DFT results

r2SCANh predicts that RaTiO3 [R-3] has a computed E_gap of 4.59 eV. HSE06 gives Ag4VO4Cl [I-4] a computed E_gap of 2.57 eV.